Computed values

V10Si6C in P-31m, trigonal, tungsten replacing vanadium (W_V) (site 3 of 3), 1 out of 20 by PET-OMAD-S (machine-learned potential) → substitution energy 0.52 eV
cesium barium cadmium telluride Cs2BaCd2Te4 in C2/m, monoclinic, (010) face, 7.1 Å thick layer by HSE06 hybrid DFT → electron affinity 2.63 eV
ordered Cd0.2Hg0.4Zn0.4Te in C2, monoclinic, (100) face, 20.0 Å thick layer by vdW-DF3-opt2 → ionization potential 5.46 eV
ordered In0.1Ga0.7Al0.2As0.2Sb0.8 in Pm, monoclinic by N12 → energy of mixing from In4AlAsSb4 and Ga4AlAsSb4 in the R3m structure 8.846 meV/atom
Li3HTeO4 in P21/m, monoclinic, neutral tellurium monovacancy (V_Te), 36-atom simulation cell by HSE06+D3(BJ) → calculated widest gap near the Fermi level 3.199 eV, calculated gap between filled and empty levels 3.199 eV, net spin moment of the cell 2 μB, largest spin moment on one atom 0.817 μB
Ag-Zn compound Ag2Zn7 in P-31m, trigonal, neutral interstitial hydrogen (H_i), 27-atom simulation cell by r2SCAN meta-GGA → density of states within about 0.4 eV of the Fermi level 0.258 states/eV per atom
Ca2In3 in Fdd2 by MACE-MPA-0 (machine-learned potential) → bulk modulus 34 GPa
Mn-Ir compound MnIr3 in P-6m2, hexagonal, molybdenum replacing manganese (Mo_Mn), 1 out of 9 by DFT (PBEsol) → substitution energy -0.25 eV
strontium rhenium fluoride SrReF6 in Fm-3m, cubic, (001) face, 13.0 Å thick layer by DFT (PBEsol) → electron affinity 3.99 eV
PbB2Se4 in I422, tetragonal, (100) face, 7.4 Å thick layer by HISS+SOC → electron affinity 4.45 eV
La4AuBr5 in C2/m, (010) surface, 8.1 Å film by r²SCAN+SOC → work function 2.87 eV
Ba2HgSb2 in Cmc21, (100) surface, 7.3 Å film by r2SCAN meta-GGA → surface energy 0.56 J/m²
Ca3FeN3 in P63/m, neutral Ca interstitial, 28-atom cell by r2SCAN meta-GGA → density of states within about 0.4 eV of the Fermi level 0.131 states/eV per atom, net spin moment of the cell 0.000 μB, largest spin moment on one atom 2.962 μB
Pd6Ge2As in P-62m, hexagonal, (10-10) face, 17.8 Å thick layer by r2SCAN meta-GGA → work function 4.68 eV
Sr2IrNi in R3m, Pd substituting for Ir, 1 in 7 by r2SCAN meta-GGA (remark: doubtful: two programs disagree under PBEsol) → lattice constant c 24.32 Å
Au-Cu-Sn compound AuCu4Sn3 in Pmm2, orthorhombic, platinum replacing gold (Pt_Au), 1 out of 4 by r2SCAN meta-GGA → density of states within about 0.4 eV of the Fermi level 0.395 states/eV per atom